Computed values

We ran DFT (PBEsol) on Gd3GaO6 in Cm (remark: doubtful: the cell and its end members may not have kept one structure) and found that its formation energy referenced to the C2/m phases of Ga2O3 and Gd2O3 is 145.9 meV per atom.
We ran r2SCAN meta-GGA on GaGdO3 in C2/m, #12 (remark: doubtful: the cell and its end members may not have kept one structure) and found that its formation energy referenced to the C2/m phases of Ga2O3 and Gd2O3 is 143.7 meV per atom.